First-principles data

RPBE on rescaled r2SCAN geometries gives (10-10) cleavage with Pd replacing Ta atoms at the fracture plane in TaN (P-6m2) (WC-type lattice, Pd density 2.95 nm⁻² or 1 in 4 primitive plane cells, charge-neutral cell, cut between atomic layers 1.70 Å apart, exposing N on one side and Ta on the other) (remark: not checked against measurements; may be of another magnetic state) a W_sep(with Pd) − W_sep(pure) per Pd atom for rigid cleavage of -3.96 eV, a peak cohesive stress in unrelaxed cleavage, approximated by the stress at r2SCAN's peak-stress opening of 36.8 GPa and an estimated change in peak cohesive stress (σ_max − σ_max,pure)/σ_max,pure at the r2SCAN peak-traction opening of -33.5 %.